When a Ga atom (bonded to 4 O; 3.88 Å from the defect) at an O vacancy holding one H (charge +1; as H on metal; the missing O was bonded to 2 In, 1 Ga and 1 Zn; nearest metals Ga at 1.8 Å, Zn at 2.0 Å, In at 2.5 Å, In at 3.1 Å and In at 3.7 Å) in amorphous InGaZnO4 with a low mass density of 5.24 g cm⁻³ is calculated with LAK on r2SCAN geometries (remark: such values missed their lab check; a learned potential made the glass), the ⁷¹Ga quadrupole coupling C_Q (eQV_zz/h) is 25.3 MHz.
We ran HSE06 on r2SCAN geometries on a Ga atom (bonded to 6 O; 2.77 Å from the defect) at interstitial H (charge +1; as a hydroxyl; nearest metals Ga at 2.4 Å, In at 2.7 Å, Ga at 2.8 Å, In at 2.9 Å and In at 3.1 Å) in amorphous In-Ga oxide (In:Ga = 1:1) (remark: such values missed their lab check; a learned potential made the glass; includes a lasting rearrangement of the glass) and found that its ⁷¹Ga quadrupole coupling C_Q (eQV_zz/h) is -25.7 MHz.
When a Ga atom (bonded to 4 O; 3.49 Å from the defect) at interstitial H (charge -1; as H on metal; nearest metals Ga at 1.7 Å, In at 2.0 Å, Ga at 3.1 Å, Ga at 3.2 Å and Ga at 3.2 Å) in amorphous In-Ga oxide (In:Ga = 1:5) is calculated with HSE06 on r2SCAN geometries (remark: such values missed their lab check; a learned potential made the glass; usually not the lowest form at this charge; includes a lasting rearrangement of the glass), the ⁷¹Ga quadrupole coupling C_Q (eQV_zz/h) is 28.6 MHz.
When a Ga atom (bonded to 4 O at 1.81 to 1.91 Å) (the lower in coupling of 2 such) in amorphous In-Ga-Zn oxide (In:Ga:Zn = 1:3:2) (defect-free, quenched sample 5) is calculated with LAK on r2SCAN geometries (remark: such values missed their lab check; a learned potential made the glass), the ⁷¹Ga quadrupole coupling C_Q (eQV_zz/h) is -21.0 MHz.
When a Ga atom (bonded to 4 O at 1.83 to 1.89 Å) (the lower in coupling of 2 such) in amorphous Ga2O3 (defect-free, quenched sample 3) is calculated with HSE06 on r2SCAN geometries (remark: such values missed their lab check; a learned potential made the glass), the ⁷¹Ga quadrupole coupling C_Q (eQV_zz/h) is -15.8 MHz.
We ran LAK on r2SCAN geometries on a Ga atom (with a share of the trapped electrons; neighbours O at 1.91, 1.94, 2.10 and 2.25 Å; nearest metal Ga at 2.96 Å; 1.5 Å from the defect) at an O vacancy (charge 0; the missing O was bonded to 3 Ga; nearest metals Ga at 1.5 Å, Ga at 1.7 Å, Ga at 2.3 Å, Ga at 3.1 Å and Zn at 3.1 Å) in In-Ga-Zn oxide (amorphous, 1:4:1 metal atomic ratio) (remark: such values missed their lab check; a learned potential made the glass) and found that its ⁷¹Ga quadrupole coupling C_Q (eQV_zz/h) is -23.8 MHz and its electric field gradient asymmetry parameter is 0.37.
When a Ga atom (bonded to 4 O; 3.84 Å from the defect) at interstitial H (charge +1; as a hydroxyl; nearest metals Ga at 2.4 Å, Zn at 2.5 Å, Zn at 2.5 Å, Zn at 2.6 Å and Zn at 2.8 Å) in amorphous ternary oxide containing gallium and zinc in a mole ratio of 1 to 2 is calculated with LAK on r2SCAN geometries (remark: such values missed their lab check; a learned potential made the glass; includes a lasting rearrangement of the glass), the ⁷¹Ga quadrupole coupling C_Q (eQV_zz/h) is 8.6 MHz.
When a Ga atom (bonded to 4 O at 1.79 to 1.88 Å) in In-Ga-Zn oxide (amorphous, 1:3:6 metal atomic ratio) (undefected host, quenched structure no. 2) is calculated with HSE06 on r2SCAN geometries (remark: such values missed their lab check; a learned potential made the glass; the sign means little, as η is near 1), the ⁷¹Ga quadrupole coupling C_Q (eQV_zz/h) is -14.0 MHz.
When a Ga atom (bonded to 5 O; 2.96 Å from the defect) at interstitial H (charge -1; as H on metal; nearest metals In at 1.8 Å, In at 2.0 Å, In at 3.0 Å, Ga at 3.0 Å and Zn at 3.2 Å) in amorphous In-Ga-Zn oxide (In:Ga:Zn = 2:1:2) is calculated with DFT-r2SCAN (remark: such values missed their lab check; a learned potential made the glass; usually not the lowest form at this charge), the ⁷¹Ga quadrupole coupling C_Q (eQV_zz/h) is 25.6 MHz and the electric field gradient asymmetry parameter is 0.86.
When a Ga atom (bonded to 4 O at 1.84 to 1.93 Å) in In-Ga-Zn oxide (amorphous, 2:2:1 metal atomic ratio) (undefected host, quenched structure no. 6) is calculated with r2SCAN with semicore states (remark: such values missed their lab check; a learned potential made the glass), the ⁷¹Ga quadrupole coupling C_Q (eQV_zz/h) is 13.2 MHz.